Simulation summary

crystal; system; method; remark; result
monolayer PtSe2 on a polar monolayer of CuBiP2Se6; √3×√3 on 1×1 cells, rotated by 30°, the polar layer strained to fit, as the polar layer's dipole switches from away from PtSe2 to toward it; r²SCAN+rVV10; not checked against measurements; "change in energy -0.41 meV/Å²; change in the electrostatic potential step (vacuum above minus below) 0.512 V; change in the mean electrostatic potential at PtSe2's atoms relative to the polar layer's 0.213 V"
single H-WTe2 sheet on a polar single sheet of Ga2S3 in the α-In2Se3 structure type; 1×1 on 1×1 cells, the polar layer strained to fit, as the polar layer's dipole switches from away from H-WTe2 to toward it; optB86b-vdW; "not checked against measurements; rough, as the gap is nearly or fully closed; sensitive to the choice of valence shells"; change in energy 1.80 meV/Å²
monolayer PtS2 on a polar monolayer of α-In2Se3-type Ga2Te3; 2×2 on √3×√3 cells, rotated by 30°, the polar layer strained to fit, as the polar layer's dipole switches from away from PtS2 to toward it; r²SCAN+rVV10; "not checked against measurements; rough, as the gap is nearly or fully closed"; "change in energy 0.76 meV/Å²; change in the electrostatic potential step (vacuum above minus below) 1.681 V; change in the mean electrostatic potential at PtS2's atoms relative to the polar layer's 0.803 V"